First-principles data

At the DFT (PBE) level, Sn2Ni3Ag2 (C2/m, #12) (+1.5% uniaxial strain along [010], other dimensions held) shows a mean nearest-neighbour (NN) spacing of 2.604 Å, a min. Ag–1NN distance of 2.668 Å and a maximum first-shell bond length around silver of 2.880 Å.
According to DFT (PBE), AuLiTe (Fddd, #70) (+3% uniaxial strain along [010], other dimensions held) has a mean nearest-neighbour (NN) spacing of 2.721 Å, a min. Te–1NN distance of 2.611 Å and a maximum first-shell bond length around tellurium of 2.992 Å.
According to DFT (PBEsol), Ta2TiSi6 (C222, #21) (+1.6% uniaxial strain along [100], other dimensions held) has a mean nearest-neighbour (NN) spacing of 2.561 Å, a min. Ta–1NN distance of 2.608 Å and a maximum first-shell bond length around tantalum of 2.801 Å.
At the PBE+D3(BJ) level, Bi4Te2Se (R-3m, #166) (+1.6% uniaxial strain along [1-100], other dimensions held) shows a mean nearest-neighbour (NN) spacing of 3.073 Å, a min. Bi–1NN distance of 3.054 Å and a maximum first-shell bond length around bismuth of 3.118 Å.
According to r2SCAN meta-GGA, MoTiCN (R3m, #160) (on the lattice of TiZrCN) has a mean nearest-neighbour (NN) spacing of 2.200 Å and a ⟨dNN⟩ (Mo site, 6-fold coordination) of 2.262 Å.
At the DFT (PBE) level, Rh3MoZr2 (R-3m, #166) (+3% biaxial strain in the (0001) plane, other dimensions held) shows a mean nearest-neighbour (NN) spacing of 2.734 Å, a min. Zr–1NN distance of 2.989 Å and a maximum first-shell bond length around zirconium of 3.312 Å.
According to rev-vdW-DF2, B4N3As (P-6m2, #187) (on the lattice of B4N3P) has a mean nearest-neighbour (NN) spacing of 1.575 Å and a ⟨dNN⟩ (As site, 3-fold coordination) of 1.575 Å.
According to PBE+D3(BJ), TiMoSSe3 (P3m1) (on the lattice of WMoSSe3) has a mean nearest-neighbour (NN) spacing of 2.483 Å and a ⟨dNN⟩ (Ti site, 6-fold coordination) of 2.518 Å.
At the DFT (PBEsol) level, YScN2 (I4_1/amd, #141) (on the lattice of ScInN2) shows a mean nearest-neighbour (NN) spacing of 2.217 Å and a ⟨dNN⟩ (Y site, 6-fold coordination) of 2.311 Å.
According to DFT (PBEsol), SnP (Fm-3m) (on the lattice of SnAs) has a mean nearest-neighbour (NN) spacing of 2.855 Å and a ⟨dNN⟩ (P site, 6-fold coordination) of 2.855 Å.
At the DFT (PBE) level, Ni2PtFe (Pmm2, #25) (-4.5% biaxial strain in the (001) plane, other dimensions held) shows a mean nearest-neighbour (NN) spacing of 2.458 Å, a min. Fe–1NN distance of 2.423 Å and a maximum first-shell bond length around iron of 2.670 Å.
At the DFT (PBE) level, a sheet of GaSbTe3 shows a mean nearest-neighbour (NN) spacing of 2.894 Å, a distance between the outermost atomic planes of 7.290 Å, a cell length a of 4.124 Å, a lattice parameter b of 7.264 Å and a ⟨dNN⟩ (Ga site, 6-fold coordination) of 2.938 Å.